strained cells' stresses (r²SCAN) run on AlCu2GaO4 [P-3m1, #164], temperature: 300, bands: hse06, carriers: holes, doping: 19 finished: longitudinal modulus CL as entered in AMSET = 282 GPa
strained cells' stresses (r²SCAN+rVV10) run on Li2MgS4Si [Pmn2_1, #31] finished: longitudinal modulus CL as entered in AMSET = 72 GPa
strained cells' stresses (r²SCAN+rVV10) run on BiNaTe2 [R-3m, #166] finished: longitudinal modulus CL as entered in AMSET = 58 GPa
strained cells' stresses (r²SCAN+rVV10) run on Zn3BeS4 [R3m] finished: longitudinal modulus CL as entered in AMSET = 137 GPa
strained cells' stresses (r²SCAN) run on TlGaTe2 [I4/mcm] finished: longitudinal modulus CL as entered in AMSET = 44 GPa
strained cells' stresses (r²SCAN+rVV10) run on BeSb2Si [I-42d, #122] finished: longitudinal modulus CL as entered in AMSET = 124 GPa
strained cells' stresses (r²SCAN+rVV10) run on sphalerite TeZn, temperature: 900, bands: hse06, carriers: electrons, doping: 19 finished: longitudinal modulus CL as entered in AMSET = 86 GPa
strained cells' stresses (r²SCAN+rVV10) run on CuNa3Te2 [Pnma, #62] finished: longitudinal modulus CL as entered in AMSET = 39 GPa
strained cells' stresses (r²SCAN+rVV10) run on Cd3SeS2 [Cmc21], temperature: 600, bands: hse06, carriers: electrons, doping: 19 finished: longitudinal modulus CL as entered in AMSET = 80 GPa
strained cells' stresses (r²SCAN+rVV10) run on Al4GeSb2Te [I-42m] finished: longitudinal modulus CL as entered in AMSET = 100 GPa
strained cells' stresses (r²SCAN+rVV10) run on Se5Te [C2, #5] finished: longitudinal modulus CL as entered in AMSET = 38 GPa
strained cells' stresses (r²SCAN) run on Ag2GaInO4 [P-3m1, #164] finished: longitudinal modulus CL as entered in AMSET = 187 GPa